With HSE06@PBE, we obtain for neutral Br_Cl in tetragonal Br1 Cl1 H2 Sr2 [P4mm] (24-atom cell) a calculated largest Eg near the Fermi energy of 4.875 eV and a calculated gap between the highest occupied and lowest unoccupied levels of 4.875 eV.